Calculated properties

Compound & Symmetry & Case & Theory & Conduction-band effective mass [m_0] \\
\hline
cubic perovskite yttrium orthoaluminate & - & - & LDA & 0.44 \\
Al3B5N8 & Cm & +2% uniaxial strain along [100] & GLLB-SC & 0.43 \\
monoclinic ordered Sc0.5In0.5N & C2/m, monoclinic & - & r2SCAN & 0.48 \\
sulvanite-type copper tantalum selenide & P-43m, cubic & - & PBEsol & 1.07 \\